trigonal Ta4Cr2C3 (#156) by LDA (remark: doubtful: the average over energy may be far from the value at the Fermi level itself, and can even change the other way) -> density of states within about 0.2 eV of the Fermi energy 0.399 states/eV per atom